Simulation summary

Pnma CaSnO3(010) on Pm-3m SrTiO3(100) was studied in r²SCAN+rVV10 with HSE06 band edges, where its band offset VBM(film) − VBM(substrate) equals -0.656 eV and its band offset CBM(film) − CBM(substrate) equals 0.216 eV.
1L PdS2 contacted by Sn (100) was studied in r²SCAN+rVV10, where its unrelaxed interfacial cleavage energy equals 0.454 J m⁻², its interface distance d equals 2.92 Å, its work function Φ of the contact equals 4.17 eV and its vacuum level shift on adding the 2D layer equals 0.302 eV.
P63/mmc TaS2(0001) on P4mm PbTiO3(100) was studied in r²SCAN+rVV10, where its minimum interfacial distance equals 2.78 Å and its interface dipole equals 0.249 eV.
a film of LaPb3 (100) on MgAg (100) was studied in r²SCAN+rVV10, where its work of separation per unit area equals 1.69 J m⁻², its minimum interfacial distance equals 2.78 Å and its CPD equals -0.878 eV.